Task: estimate the r²SCAN result for Ba6ZnRu2O12 (C2/m, monoclinic).
Answer: rms displacement along one axis at 0 K (Ba) 0.036 Å, rms displacement along one axis at 0 K (Zn) 0.043 Å, rms displacement along one axis at 0 K (Ru) 0.030 Å and rms displacement along one axis at 0 K (O) 0.060 Å

Task: estimate the r²SCAN result for defect chalcopyrite HgAl2Se4.
Answer: rms displacement along one axis at 0 K (Hg) 0.043 Å, rms displacement along one axis at 0 K (Al) 0.053 Å and rms displacement along one axis at 0 K (Se) 0.045 Å

Q: What does r²SCAN give for YNiGe3 (Cmmm, orthorhombic)?
A: The rms displacement along one axis at 0 K (Y) is 0.038 Å, the rms displacement along one axis at 0 K (Ni) is 0.041 Å and the rms displacement along one axis at 0 K (Ge) is 0.042 Å.

Q: What does r2SCAN+rVV10 give for monoclinic germanium arsenide?
A: The rms displacement along one axis at 0 K (Ge) is 0.042 Å and the rms displacement along one axis at 0 K (As) is 0.043 Å.

Task: estimate the r²SCAN result for Zr5C4N (R-3m, rhombohedral).
Answer: rms displacement along one axis at 0 K (Zr) 0.031 Å, rms displacement along one axis at 0 K (C) 0.052 Å and rms displacement along one axis at 0 K (N) 0.054 Å

Task: estimate the r2SCAN+rVV10 result for Ba2Cd2O2TeSe (P3m1).
Answer: rms displacement along one axis at 0 K (Ba) 0.040 Å, rms displacement along one axis at 0 K (Cd) 0.044 Å, rms displacement along one axis at 0 K (O) 0.064 Å, rms displacement along one axis at 0 K (Te) 0.041 Å and rms displacement along one axis at 0 K (Se) 0.045 Å

Task: estimate the r²SCAN result for Ba2LuRuO6 (Fm-3m, cubic).
Answer: rms displacement along one axis at 0 K (Ba) 0.036 Å, rms displacement along one axis at 0 K (Lu) 0.028 Å, rms displacement along one axis at 0 K (Ru) 0.028 Å and rms displacement along one axis at 0 K (O) 0.060 Å

Q: What does r²SCAN give for ZrSiS (P4/nmm)?
A: The rms displacement along one axis at 0 K (Zr) is 0.033 Å, the rms displacement along one axis at 0 K (Si) is 0.046 Å and the rms displacement along one axis at 0 K (S) is 0.045 Å.